| formula | case | method | remark | result |
|---|---|---|---|---|
| amorphous In-Zn oxide (In:Zn = 1:2) | Zn atom (bonded to 4 O; 3.43 Å from the defect) at interstitial H (charge -1; as H on metal; nearest metals Zn at 1.9 Å, In at 1.9 Å, Zn at 1.9 Å, Zn at 3.2 Å and Zn at 3.2 Å) | LAK on r2SCAN geometries | such values missed their lab check; a learned potential made the glass; usually not the lowest form at this charge; includes a lasting rearrangement of the glass; the sign means little, as η is near 1 | quadrupole coupling C_Q of ⁶⁷Zn -10.6 MHz |
| a-InGaZnO (In:Ga:Zn = 1:1:4) | Zn atom (bonded to 4 O; to 5 O without the defect; 1.98 Å from the defect) at an O vacancy (charge +2; the missing O was bonded to 1 Ga and 3 Zn; nearest metals Ga at 1.8 Å, Zn at 2.0 Å, Zn at 2.3 Å, Zn at 2.5 Å and Ga at 2.9 Å) | LAK on r2SCAN geometries | such values missed their lab check; a learned potential made the glass | quadrupole coupling C_Q of ⁶⁷Zn -28.9 MHz |
| amorphous In-Zn mixed oxide with a molar In-to-Zn ratio of 1:3 | Zn atom (bonded to 4 O at 1.90 to 2.03 Å) (the 2nd highest in coupling of 4 such), defect-free, quenched sample 5 | HSE06 on r2SCAN geometries | such values missed their lab check; a learned potential made the glass | quadrupole coupling C_Q of ⁶⁷Zn -20.0 MHz |
| amorphous In-Zn oxide (In:Zn = 1:1) | Zn atom (bonded to 4 O; 3.94 Å from the defect) at an O vacancy with one H 2.3 Å away (charge -1; as H on metal; the missing O was bonded to 1 In and 3 Zn; the metals nearest to the vacant site are In at 1.9 Å, Zn at 2.0 Å, Zn at 2.2 Å, Zn at 2.2 Å and In at 3.0 Å) | DFT (r2SCAN) | such values missed their lab check; a learned potential made the glass; it may ionize in a larger cell; metals trap two of the electrons, and in HSE06 such forms are almost never as stable as charge +1 | quadrupole coupling C_Q of ⁶⁷Zn 11.6 MHz; field-gradient asymmetry η 0.19 |
| a-InGaZnO (In:Ga:Zn = 2:1:3) | Zn atom (bonded to 5 O; 3.61 Å from the defect) at interstitial H (charge +1; as a hydroxyl; nearest metals Zn at 2.4 Å, Zn at 2.4 Å, In at 2.5 Å, In at 2.6 Å and In at 2.7 Å) | LAK on r2SCAN geometries | such values missed their lab check; a learned potential made the glass | quadrupole coupling C_Q of ⁶⁷Zn -9.8 MHz |
| amorphous In-Zn mixed oxide with a molar In-to-Zn ratio of 1:5 | Zn atom (bonded to 4 O; 2.57 Å from the defect) at interstitial H (charge +1; as a hydroxyl; nearest metals Zn at 2.4 Å, Zn at 2.4 Å, Zn at 2.6 Å, Zn at 2.6 Å and In at 2.7 Å) | DFT (r2SCAN) | such values missed their lab check; a learned potential made the glass | quadrupole coupling C_Q of ⁶⁷Zn -9.5 MHz; field-gradient asymmetry η 0.64 |
| a-InGaZnO (In:Ga:Zn = 5:1:6) | Zn atom (bonded to 4 O; to 5 O without the defect; 2.26 Å from the defect) at interstitial H (charge -1; as a hydroxyl; nearest metals Zn at 2.3 Å, In at 2.5 Å, Ga at 2.8 Å, In at 3.0 Å and Zn at 3.2 Å) | HSE06 on r2SCAN geometries | such values missed their lab check; a learned potential made the glass; it may ionize in a larger cell; metals trap two of the electrons, and in HSE06 such forms are almost never as stable as charge +1; includes a lasting rearrangement of the glass | quadrupole coupling C_Q of ⁶⁷Zn 26.0 MHz |
| amorphous Ga-Zn mixed oxide with a molar Ga-to-Zn ratio of 1:2 | Zn atom (bonded to 4 O; 3.09 Å from the defect) at interstitial H (charge +1; as a hydroxyl; nearest metals Zn at 2.5 Å, Zn at 2.5 Å, Zn at 2.5 Å, Zn at 2.8 Å and Zn at 2.8 Å) | LAK on r2SCAN geometries | such values missed their lab check; a learned potential made the glass; the sign means little, as η is near 1 | quadrupole coupling C_Q of ⁶⁷Zn 28.7 MHz |
| amorphous Ga-Zn mixed oxide with a molar Ga-to-Zn ratio of 1:5 | Zn atom (bonded to 4 O at 1.89 to 1.99 Å), defect-free, quenched sample 6 | HSE06 on r2SCAN geometries | such values missed their lab check; a learned potential made the glass | quadrupole coupling C_Q of ⁶⁷Zn 17.8 MHz |
| amorphous Ga-Zn mixed oxide with a molar Ga-to-Zn ratio of 1:1 | Zn atom (bonded to 5 O; 3.28 Å from the defect) at interstitial H (charge -1; as H on metal; nearest metals Ga at 1.6 Å, Ga at 2.5 Å, Zn at 2.7 Å, Ga at 2.8 Å and Zn at 3.0 Å) | HSE06 on r2SCAN geometries | such values missed their lab check; a learned potential made the glass; usually not the lowest form at this charge; includes a lasting rearrangement of the glass | quadrupole coupling C_Q of ⁶⁷Zn 30.3 MHz |
| a-InGaZnO (In:Ga:Zn = 1:1:2) | Zn atom (bonded to 4 O; 2.52 Å from the defect) at an O vacancy holding one H (charge -1; as H on metal; the missing O was bonded to 2 Ga and 1 Zn; nearest metals Ga at 1.5 Å, Ga at 1.7 Å, Zn at 2.1 Å, Zn at 3.2 Å and Zn at 3.4 Å) | DFT (r2SCAN) | such values missed their lab check; a learned potential made the glass; metals trap two of the electrons, and in HSE06 such forms are almost never as stable as charge +1; the sign means little, as η is near 1 | quadrupole coupling C_Q of ⁶⁷Zn 15.2 MHz; field-gradient asymmetry η 0.95 |
| amorphous In-Ga-Zn oxide (In:Ga:Zn = 1:3:2) | Zn atom (bonded to 4 O; 3.66 Å from the defect) at an O vacancy holding one H (charge -1; as H on metal; the missing O was bonded to 2 Ga and 1 Zn; nearest metals Ga at 1.5 Å, Ga at 1.6 Å, Zn at 2.0 Å, Ga at 3.5 Å and Zn at 3.5 Å) | HSE06 on r2SCAN geometries | such values missed their lab check; a learned potential made the glass; metals trap two of the electrons, and in HSE06 such forms are almost never as stable as charge +1 | quadrupole coupling C_Q of ⁶⁷Zn -26.8 MHz |
| amorphous In-Zn mixed oxide with a molar In-to-Zn ratio of 2:1 | Zn atom (with a share of the trapped electrons; neighbours O at 1.90, 2.07 and 2.13 Å; nearest metal In at 2.56 Å; 3.78 Å from the defect) at interstitial H (charge -1; as a hydroxyl; nearest metals Zn at 2.5 Å, Zn at 2.7 Å, In at 2.7 Å, In at 3.0 Å and In at 3.0 Å) | LAK on r2SCAN geometries | such values missed their lab check; a learned potential made the glass; the structure isn't a minimum in HSE06; it may ionize in a larger cell; metals trap two of the electrons, and in HSE06 such forms are almost never as stable as charge +1; includes a lasting rearrangement of the glass; the sign means little, as η is near 1 | quadrupole coupling C_Q of ⁶⁷Zn -20.3 MHz; field-gradient asymmetry η 0.98 |
| a-InGaZnO (In:Ga:Zn = 3:2:1) | Zn atom (bonded to 5 O; 2.35 Å from the defect) at interstitial H (charge -1; as a hydroxyl; nearest metals Zn at 2.2 Å, Zn at 2.4 Å, Zn at 2.5 Å, In at 3.0 Å and In at 3.1 Å) | DFT (r2SCAN) | such values missed their lab check; a learned potential made the glass; the structure isn't a minimum in HSE06; it may ionize in a larger cell; metals trap two of the electrons, and in HSE06 such forms are almost never as stable as charge +1 | quadrupole coupling C_Q of ⁶⁷Zn 15.9 MHz; field-gradient asymmetry η 0.66 |
| amorphous InGaZnO4 generated with a cooling rate of 270 K/ps | Zn atom (bonded to 6 O; 3.66 Å from the defect) at two interstitial H from a split H2 (charge 0; as one H on metal and a hydroxyl; the metals nearest to either H are Zn at 1.7 Å, In at 2.1 Å, Zn at 2.5 Å, Zn at 2.5 Å and In at 2.7 Å) | DFT (r2SCAN) | such values missed their lab check; a learned potential made the glass | quadrupole coupling C_Q of ⁶⁷Zn 11.7 MHz; field-gradient asymmetry η 0.88 |
| amorphous In-Ga-Zn oxide (In:Ga:Zn = 1:4:1) | Zn atom (with a share of the trapped electrons; neighbours O at 1.95, 1.98 and 2.02 Å; nearest metal In at 2.63 Å; 2.2 Å from the defect) at an O vacancy holding one H (charge -1; as H on metal; the missing O was bonded to 1 In, 1 Ga and 1 Zn; nearest metals Ga at 1.7 Å, In at 2.0 Å, Zn at 2.2 Å, Ga at 3.2 Å and Ga at 3.7 Å) | LAK on r2SCAN geometries | such values missed their lab check; a learned potential made the glass; metals trap two of the electrons, and in HSE06 such forms are almost never as stable as charge +1; the sign means little, as η is near 1 | quadrupole coupling C_Q of ⁶⁷Zn 25.4 MHz; field-gradient asymmetry η 0.91 |
| amorphous Ga-Zn mixed oxide with a molar Ga-to-Zn ratio of 2:1 | Zn atom (bonded to 5 O; 3.12 Å from the defect) at interstitial H (charge -1; as a hydroxyl; nearest metals Ga at 2.4 Å, Zn at 2.7 Å, Ga at 2.7 Å, Ga at 3.0 Å and Zn at 3.1 Å) | DFT (r2SCAN) | such values missed their lab check; a learned potential made the glass; metals trap two of the electrons | quadrupole coupling C_Q of ⁶⁷Zn 15.1 MHz; field-gradient asymmetry η 0.12 |
| a-InGaZnO (In:Ga:Zn = 1:3:6) | Zn atom (bonded to 3 O and 1 H; to 4 O without the defect; 1.72 Å from the defect) at an O vacancy holding two H (charge +2; as one H on metal and a hydroxyl; the missing O was bonded to 1 Ga and 3 Zn; nearest metals Ga at 1.6 Å, Zn at 2.1 Å, Zn at 2.1 Å, Zn at 2.6 Å and In at 3.4 Å) | HSE06 on r2SCAN geometries | such values missed their lab check; a learned potential made the glass | quadrupole coupling C_Q of ⁶⁷Zn -24.8 MHz |
| amorphous Ga-Zn mixed oxide with a molar Ga-to-Zn ratio of 5:1 | Zn atom (bonded to 5 O at 1.91 to 2.23 Å), defect-free, quenched sample 7 | DFT (r2SCAN) | such values missed their lab check; a learned potential made the glass | quadrupole coupling C_Q of ⁶⁷Zn 35.8 MHz; field-gradient asymmetry η 0.59 |